DFT results

BaMgAuSn2 (#119) | r2SCAN | ratio of absorption cross-section to particle volume for a small sphere suspended in water at wavelengths of 400 to 700 nm: 14 μm²/μm³ | ratio of absorption cross-section to particle volume for a small sphere suspended in water at wavelengths of 700 to 1350 nm: 7.3 μm²/μm³